Q: What does r²SCAN+rVV10//rev-vdW-DF2 give for RhCl3* → RhCl2* + Cl* on H-precovered Al/Rh-terminated RhAl(110) (11.9 H/nm²) (1.01 nm² cell) (remark: the same calculation in rev-vdW-DF2 missed its lab check on clean surfaces' barriers)?
A: The transition-state destabilization relative to the clean surface, both energies referenced to the gas (positive = less stable) is 0.53 eV.

Task: estimate the r²SCAN result for an In atom (bonded to 5 O; 2.59 Å from the defect) at interstitial H (charge +1; as a hydroxyl; nearest metals Ga at 2.4 Å, Ga at 2.6 Å, In at 2.6 Å, Zn at 2.8 Å and In at 3.3 Å) in amorphous In-Ga-Zn-O (In:Ga:Zn = 1:4:1) (remark: not checked against measurements; a learned potential made the glass; includes a lasting rearrangement of the glass; without the cell's charged background, about 0.2 eV higher per unit of positive charge; with the core hole its sign may differ).
Answer: initial-state chemical shift of the In 1s binding energy from its mean in the defect-free film 0.48 eV and defect-induced initial-state shift in the In 1s binding energy of the same atom 0.30 eV

Q: What does r²SCAN+rVV10 give for a C atom (in C6H16NSi; bonded to 3 H and C; one of 4 alike) of reacted SiH3(NiPr2) (split into C6H16NSi (on Hf and O) and H (on Hf)) on clean m-HfO2(001) (coverage 0.95 per nm²) (remark: the surface is metastable, as it has a lower form; other products may be lower)?
A: The length of the C–H bond is 1.09 Å, the C-C bond distance is 1.53 Å and the height z (z = 0 at the top heavy atom of the adsorbate-free surface) is 4.2 Å.

Task: estimate the BEEF-vdW on rev-vdW-DF2 geometries result for an ordered monolayer of the silanetriol C11H26O3Si (O-H* + R-Si(OH)3 → O-Si(OH)2R* + H2O, R = undecyl) on (0001) face of 4H-SiC fully covered with OH, one on each surface Si atom (4.07 molecules per nm², 1 per cell) (remark: not checked against measurements; on the hexagonally stacked one of this polytype's two terraces; the silanes aren't cross-linked).
Answer: ΔE_rxn per molecule (vs uncoated surface + gas, negative if favourable) -0.63 eV

Q: What does transition-state theory on rev-vdW-DF2//r²SCAN+rVV10 give for the reaction O-H* + O-Ni(iPr-amd)* → (O)2Ni* + HiPr-amd (later ligand exchange; following O-H* + Ni(iPr-amd)2 → O-Ni(iPr-amd)* + HiPr-amd; the grafted Ni is bonded to one O of the surface; iPr-amd = N,N'-diisopropylacetamidinato) on amorphous SiO2 with a surface OH concentration of 4.1 per nm² (1.45 nm² cell) (remark: r2SCAN+rVV10 missed its lab check on barriers; may be largely strain; one patch of a glass that a learned potential made; the products lie above the transition state)?
A: The log k (base 10, s⁻¹), 100 °C is 6.8, the log k (base 10, s⁻¹), 200 °C is 8.1, the log k (base 10, s⁻¹), 300 °C is 8.9 and the log k (base 10, s⁻¹), 400 °C is 9.4.

Task: estimate the rev-vdW-DF2 result for the reaction HCOOH* → CHOH* + O* on Ru(10-15) precovered with 8.9 CO per nm² (1.35 nm² cell) (remark: not checked against measurements; the layer rearranges into a higher form than its reference, and a lower one may exist; the search may have missed a lower arrangement of the layer).
Answer: reaction energy with each species adsorbed separately 0.35 eV

Task: estimate the binary-encounter-Bethe (BEB) theory on Hartree-Fock orbitals with an ωB97M-V threshold result for gaseous IrH (name: iridium monohydride) (remark: not checked against measurements).
Answer: electron-impact total ionization cross section (TICS) at 10 eV 0.218 Å²

Task: estimate the ωB97X-D3(BJ) result for the gas-phase reaction of platinum acetylacetonate, Pt(acac)2, with CH3 to form Pt(CH3C(O)CHC(CH2)O)(acac) and CH4 (acac: acetylacetonate).
Answer: Hirshfeld partial charge on the Pt atom of the first product 0.34 e, r_C–H (new bond in product 2) 1.10 Å, Mayer's bond order for the new carbon-hydrogen bond in the second-listed product 1.00 and Hirshfeld charge on C in the second product -0.17 e

Q: What does r²SCAN give for As substituting for Si at the coincidence interface of tetragonal MoSi2(110) with TiN(001) (one solute atom per 1.06 nm², matched at 6:12 surface cells, rotated by 1.7°, TiN strained by 2.7% and -3.8%) (remark: not checked against measurements; an idealized interface, with no sites tried inside the TiN)?
A: The free surface segregation energy, bulk MoSi2 substitutional site → MoSi2 fracture surface (negative when surface-bound) is -0.87 eV.

Q: What does ωB97X-D3(BJ) give for the vapor-phase conversion of ReF6 and SiH(CH3)3 into ReHF5 and SiF(CH3)3 by exchange of ligands?
A: The reaction entropy ΔSr (298 K, 1 bar) is 23.4 J/(mol K) and the zero-point energy correction to the reaction enthalpy is 2.7 kJ/mol.

Task: estimate the RPBE//rev-vdW-DF2 result for SiH3Cl* → SiH3* + Cl* on Br-precovered, Si-terminated Mo3Si(110) (7.4 Br/nm²) (1.35 nm² cell) (remark: the layer rearranges into a higher form than its reference, and a lower one may exist; it binds differently on the clean surface).
Answer: transition-state destabilization relative to the clean surface, both energies referenced to the gas (positive = less stable) 3.00 eV

Q: What does r²SCAN give for a Zn atom (bonded to 4 O and 1 H; to 5 O without the defect; 1.93 Å from the defect) at an O vacancy with one H 3.9 Å away (charge -1; as H on metal; the missing O was bonded to 2 Ga and 2 Zn; the metals nearest to the vacant site are Ga at 1.4 Å, Ga at 1.7 Å, Ga at 2.1 Å, Ga at 3.0 Å and Ga at 3.6 Å) in amorphous gallium-zinc oxide (5:1 Ga:Zn) (remark: not checked against measurements; a learned potential made the glass; metals trap two of the electrons; without the cell's charged background, about 0.2 eV higher per unit of positive charge; with the core hole its sign may differ)?
A: The initial-state chemical shift of the Zn 1s binding energy from its mean in the defect-free film is -0.12 eV and the defect-induced initial-state shift in the Zn 1s binding energy of the same atom is -0.08 eV.